First-principles data

We ran DFT (PBEsol) on NaCdClBr<sub>2</sub> (space group #11) and found that its B<sub>0</sub> is 16 GPa. We ran DFT (PBEsol) on YScGe (space group #129) and found that its B<sub>0</sub> is 78 GPa. We ran DFT-LDA on Na<sub>3</sub>LiH<sub>4</sub> (space group #221) and found that its B<sub>0</sub> is 30 GPa. When NaLi<sub>2</sub>PBr<sub>6</sub> (space group #148) is calculated with DFT (PBEsol), the B<sub>0</sub> is 15 GPa.